Within r2SCAN+rVV10, a free-standing (101) film of 8 cation layers cut from polar orthorhombic (Pca21) HfO2 (polar axis c, with 1 H2O taken up on each face and 1 × (H⁺ taken off on the positive face and H⁺ added on the negative face) per 36 Å² cell) (remark: not checked against measurements) is found to have a Δd_7,8/d_bulk (cation layers counted from the positive-polarization face) of -4.6 %.
Within r2SCAN+rVV10, a slab model of the orthorhombic Pca21 ZrO2 (001) surface (free-standing, 12 cation layers) (c-axis polarization, 27 Å² cell, 2 H2O added to each surface, 1 H⁺ relocated from the positively poled to the negatively poled surface) (remark: not checked against measurements) is found to have a Δd_7,8/d_bulk (cation layers counted from the positive-polarization face) of -0.1 %, a Δd_8,9/d_bulk (cation layers counted from the positive-polarization face) of -0.1 %, a Δd_9,10/d_bulk (cation layers counted from the positive-polarization face) of -0.1 %, a Δd_10,11/d_bulk (cation layers counted from the positive-polarization face) of 0.2 % and a Δd_11,12/d_bulk (cation layers counted from the positive-polarization face) of -0.6 %.
a slab model of the orthorhombic Pca21 Hf0.5Zr0.5O2 (101) surface (free-standing, 8 cation layers) (polar axis along c, alternating Hf/Zr layers, 3 F⁻ added to the positive face and 3 F substituted for O on the negative face per 1×2 cell (74 Å²)) was studied in r2SCAN+rVV10 (remark: not checked against measurements), where its Δd_7,8/d_bulk (cation layers counted from the positive-polarization face) equals -7.0 %.